DFT results

compound & space group & theory & result \\
\hline
Tl2SrUSe4 & P2/m & r2SCAN+rVV10 & absolute value of the spin moment μ$_{S}$ at the U site (SOC included) 1.89 μ_B \\
Yb$_{2}$RuOsO$_{6}$ & C2/m, #12 & r²SCAN & absolute value of the spin moment μ$_{S}$ at the Yb site (SOC included) 0.46 μ_B; absolute value of the spin moment μ$_{S}$ at the Ru site (SOC included) 0.49 μ_B; absolute value of the spin moment μ$_{S}$ at the Os site (SOC included) 0.93 μ_B; total spin magnetic moment with spin-orbit coupling 3.61 μB per formula unit \\